First-principles data

Task: estimate the PBE result for monoclinic HfZr2TiSi4 (space group Pm) (uniaxial strain ∥ [001]: -2%).
Answer: average DOS within approximately ±0.4 eV of the Fermi level 0.350 states/eV per atom, ΔE vs. the undeformed cell 5.805 meV per atom and uniaxial stress σ (positive in tension) -5.506 GPa

Q: What does SCAN give for HfZr2Ti3N6 (space group Cm) (+3% biaxial strain in the (001) plane, other dimensions held)?
A: The average DOS within approximately ±0.4 eV of the Fermi level is 0.403 states/eV per atom.

Task: estimate the rev-vdW-DF2 result for trigonal TiTa2Nb3N6 (space group P3m1) ((0001) in-plane biaxial strain of +1.6%).
Answer: average DOS within approximately ±0.4 eV of the Fermi level 0.318 states/eV per atom

Task: estimate the PBEsol result for tetragonal TlCrF3 (space group P4/mmm) (at the lattice parameters of KCrF3).
Answer: average DOS within approximately ±0.4 eV of the Fermi level 0.213 states/eV per atom, spin polarization near E_F 94.58 % and largest local magnetic moment (spin contribution) 3.148 Bohr magnetons